| Compound | Symmetry | Case | Functional | Remark | Formation energy [eV] |
|---|---|---|---|---|---|
| KGeO6I | P312 | neutral O interstitial, 27-atom cell, from the pure elements | PBEsol+D3(BJ) | doubtful: it includes the strain energy of another functional's geometry | 1.48 |
| Ba2ScIrO6 | Fm-3m | neutral O vacancy, 30-atom cell, from the pure elements | r²SCAN+rVV10 | doubtful: it includes the strain energy of another functional's geometry | 4.00 |